Formula	Symmetry	Theory	Result
RhZr$_4$Sc	C2/m, #12	r2SCAN	zz component of the Sc electric-field-gradient tensor in its principal axis system -1.16 ×10²¹ V/m²; η of the EFG at Sc 0.22; magnitude of e²qQ/h at the Sc site 6.17 MHz; Sc NQR frequency ν$_{NQR}$ (highest line) 1.32 MHz; zz component of the Rh electric-field-gradient tensor in its principal axis system 6.38 ×10²¹ V/m²; η of the EFG at Rh 0.40
InSeI	P3m1	r²SCAN+rVV10	zz component of the I electric-field-gradient tensor in its principal axis system 2.81 ×10²¹ V/m²; η of the EFG at I 0.00; magnitude of e²qQ/h at the I site 46.8 MHz; I NQR frequency ν$_{NQR}$ (highest line) 14.0 MHz
Cs2Ti2O5	C2/m	r2SCAN	zz component of the Cs electric-field-gradient tensor in its principal axis system -8.98 ×10²¹ V/m²; η of the EFG at Cs 0.93; magnitude of e²qQ/h at the Cs site 0.745 MHz; Cs NQR frequency ν$_{NQR}$ (highest line) 0.145 MHz; zz component of the Ti electric-field-gradient tensor in its principal axis system -1.80 ×10²¹ V/m²; η of the EFG at Ti 0.49
Ti3CrIr12	P4/mmm	r2SCAN	zz component of the Cr electric-field-gradient tensor in its principal axis system -0.96 ×10²¹ V/m²; η of the EFG at Cr 0.00; magnitude of e²qQ/h at the Cr site 3.48 MHz; Cr NQR frequency ν$_{NQR}$ (highest line) 1.74 MHz
Ni$_2$FeTa	P4/mmm, #123	r2SCAN	zz component of the Ni electric-field-gradient tensor in its principal axis system -2.42 ×10²¹ V/m²; η of the EFG at Ni 0.35; magnitude of e²qQ/h at the Ni site 9.49 MHz; Ni NQR frequency ν$_{NQR}$ (highest line) 4.84 MHz
VSnSe$_4$	C2/m, #12	r²SCAN+rVV10	zz component of the Sn electric-field-gradient tensor in its principal axis system 2.66 ×10²¹ V/m²; η of the EFG at Sn 0.62; zz component of the V electric-field-gradient tensor in its principal axis system -4.18 ×10²¹ V/m²; η of the EFG at V 0.25; magnitude of e²qQ/h at the V site 5.26 MHz; V NQR frequency ν$_{NQR}$ (highest line) 1.12 MHz
C$_{14}$H$_{17}$ClN$_2$	P$\bar{1}$, #2	r²SCAN+rVV10	zz component of the Cl electric-field-gradient tensor in its principal axis system 3.13 ×10²¹ V/m²; η of the EFG at Cl 0.68; magnitude of e²qQ/h at the Cl site 6.19 MHz; Cl NQR frequency ν$_{NQR}$ (highest line) 3.33 MHz
CoCu$_2$Ba$_2$O$_2$S$_2$	I4/mmm, #139	r2SCAN	zz component of the O electric-field-gradient tensor in its principal axis system 6.65 ×10²¹ V/m²; η of the EFG at O 0.69; magnitude of e²qQ/h at the O site 4.12 MHz; O NQR frequency ν$_{NQR}$ (highest line) 1.15 MHz; zz component of the S electric-field-gradient tensor in its principal axis system 0.99 ×10²¹ V/m²; η of the EFG at S 0.98
CuIr$_2$Ta	I4/mmm, #139	r2SCAN	zz component of the Ta electric-field-gradient tensor in its principal axis system -9.21 ×10²¹ V/m²; η of the EFG at Ta 0.00; magnitude of e²qQ/h at the Ta site 706 MHz; Ta NQR frequency ν$_{NQR}$ (highest line) 151 MHz; zz component of the Cu electric-field-gradient tensor in its principal axis system -2.07 ×10²¹ V/m²; η of the EFG at Cu 0.00
Cu$_2$NiLa	P$\bar{1}$, #2	r2SCAN	zz component of the La electric-field-gradient tensor in its principal axis system -14.4 ×10²¹ V/m²; η of the EFG at La 0.61; magnitude of e²qQ/h at the La site 71.5 MHz; La NQR frequency ν$_{NQR}$ (highest line) 14.7 MHz; zz component of the Ni electric-field-gradient tensor in its principal axis system 6.82 ×10²¹ V/m²; η of the EFG at Ni 0.41
La3ZnGaSe7	P63	r²SCAN+rVV10	zz component of the La electric-field-gradient tensor in its principal axis system 7.34 ×10²¹ V/m²; η of the EFG at La 0.85; magnitude of e²qQ/h at the La site 36.5 MHz; La NQR frequency ν$_{NQR}$ (highest line) 7.22 MHz; zz component of the Zn electric-field-gradient tensor in its principal axis system 14.8 ×10²¹ V/m²; η of the EFG at Zn 0.00
LaSr$_2$N$_2$	R$\bar{3}$m, #166	r²SCAN+rVV10	zz component of the Sr electric-field-gradient tensor in its principal axis system -1.06 ×10²¹ V/m²; η of the EFG at Sr 0.00; magnitude of e²qQ/h at the Sr site 7.82 MHz; Sr NQR frequency ν$_{NQR}$ (highest line) 1.30 MHz; zz component of the La electric-field-gradient tensor in its principal axis system 2.12 ×10²¹ V/m²; η of the EFG at La 0.00